First-principles data

Mg₃ZnO₃(OH)F [P3̄m1] | HSE06+D3 | calculated band gap: 2.1 eV
Co₂MnAl [Fm3̄m] | r2SCAN | modulus of rigidity (G): 118 GPa | modulus of elasticity in tension: 296 GPa
TlMg₃Zn₈Te₁₂(100) [P1] | r2SCAN | surface energy γ: 0.3 J/m2
Mg5Ti2Nb2C3O6 [P-3m1] | r2SCAN | particle elongation (Gibbs–Wulff construction): 1 | flatness of the Wulff construction: 1.12 | area fraction of the dominant facet family in the Wulff shape: 92 % | ⟨γ⟩_Wulff: 1.30 J/m2 | E_f of a 5 nm nanoparticle: -2.092 eV per atom | Wadell sphericity of the Wulff polyhedron: 0.83
Li4CaLaSbTe2Se [P3m1] | r2SCAN+rVV10 | magnetic moment: 0.0 μ_B/atom
Ge₃As₂Te₆ [R3̄m] | r2SCAN+rVV10 | D_calc: 6.32 g/cm3 | formation energy with respect to competing phases: 34 meV atom⁻¹ | cohesion energy: 3.04 eV per atom; vs experimental value: density 6.29 g/cm³ (trigonal, X-ray density)
RhCu9Al8 [R-3m], neutral Cu vacancy | r2SCAN | ΔM_tot per vacancy: 0.00 μB
HgBe₃Te₄ [P4̄3m] | r2SCANh | calculated band gap: 1.8 eV
FeInGaO4 [P2/m] | r2SCAN+U | bulk modulus K: 172 GPa
MgRe₂N₄ [Cmm2] | r2SCAN | formation energy with respect to competing phases: 14 meV atom⁻¹
Bi₃OTe₃(101̄2) [P6₃/m] | r2SCAN+rVV10 | work function φ: 4.2 eV
W₃GaSi₅ [C2] | r2SCAN | bulk modulus K: 227 GPa
Sr3AlN3 [P63/m] | HSE06 | calculated Eg (direct): 1.41 eV | calculated Eg (with SOC): 1.37 eV
Ti₁₅Sn₄WO₄₀(101) [P1] | r2SCAN | surface energy γ: 1.1 J/m2
Re₃C₂ [P6₃/mmc] | r2SCAN | D_calc: 17.76 g/cm3 | formation energy with respect to competing phases: 78 meV atom⁻¹ | cohesion energy: 7.57 eV per atom | electronic density of states at the Fermi level N(EF): 0.26 per eV per atom
dierbium trisulfide [Pnma] | HSE06 (remark: 4f levels left out) | calculated band gap: 1.4 eV; vs experimental value: Er2S3 (monoclinic, P21/m): band gap 2.58 eV (single crystal)
La₃YTi₂O₁₀ [Pm] | HSE06 | calculated Eg (direct): 5.22 eV
palladium cobalt oxide delafossite | r2SCAN | modulus of rigidity (G): 97 GPa | modulus of elasticity in tension: 255 GPa
Na7GdBe8AlO4(AsO4)7 [C2] | r2SCAN (remark: the magnetic order is undecided) | magnetic moment: 0.1 μ_B/atom
Na₁₂(CN₂)₅ [C2/m] | r2SCAN | modulus of rigidity (G): 18 GPa | modulus of elasticity in tension: 45 GPa
BaLa4Al3Si7 [P-6m2] | PBEsol | modulus of rigidity (G): 44 GPa | modulus of elasticity in tension: 111 GPa
CdInO(BO₃) [Pnma] | r2SCAN | E_form: -2.0 eV per atom
Zr₆TlAl₆C₉Sb₂ [R3̄m], non-spin-polarized | r2SCAN+rVV10 | atomic volume: 15 Å³ per atom
LaAg5 [P6/mmm], (10-10) surface | the study of adsorption in HSE06 (starting from r2SCAN's structures) | H adsorption energy (HSE06): -0.73 eV | CO adsorption energy (HSE06): -1.54 eV | difference in adsorption energy (H minus CO) at the HSE06 level: 0.81 eV